First-principles data

## monoclinic PaOBr3 (space group C2/m)
rVV10 results
remark: without LO-TO splitting
highest-frequency Γ mode without LO–TO splitting: 554 cm^-1

## orthorhombic TiSiO4 (space group Cmmm)
revPBE results
hole effective mass m_h* harmonically averaged over directions: 1.817 mₑ